Computed values

We ran DFT (PBEsol) on Zn₃AsCl₃ [Pm] and found that its electron effective mass m* is 0.22 mₑ.

We ran hybrid DFT (HSE06) on Pb₃CdTe₂S₂ [Pmmm] (remark: doubtful) and found that its electron effective mass m* is 0.19 mₑ.

When LaAgOSe [P4/nmm] is calculated with r²SCAN+D3(BJ)-ATM, the electron effective mass m* is 0.30 mₑ.

We ran BEEF-vdW on ZnAlPSe [R3m] and found that its electron effective mass m* is 0.15 mₑ.

We ran DFT (r2SCAN) on MgIn₂GeO₆ [R3] and found that its electron effective mass m* is 0.26 mₑ.

We ran r²SCAN+D4 on Cu2Bi2O2SSe [P4mm] and found that its electron effective mass m* is 0.26 mₑ.

When Mg2PbSiSb4 [I-4] is calculated with TASK, the electron effective mass m* is 0.31 mₑ.

We ran DFT (r2SCAN) on CaMgCd₂O₄ [Cmmm] and found that its electron effective mass m* is 0.22 mₑ.

We ran DFT (PBEsol) on KInO₂ [P3̄m1] and found that its electron effective mass m* is 0.31 mₑ.

When Cu₂AlGaTe₄ [I4̄] is calculated with r²SCAN+D3(BJ), the electron effective mass m* is 0.23 mₑ.

We ran DFT (r2SCAN) on Sc2Y3AlN6 [Cmmm] and found that its electron effective mass m* is 0.26 mₑ.

We ran DFT (r2SCAN) on ScInGaN₃ [P3m1] and found that its electron effective mass m* is 0.41 mₑ.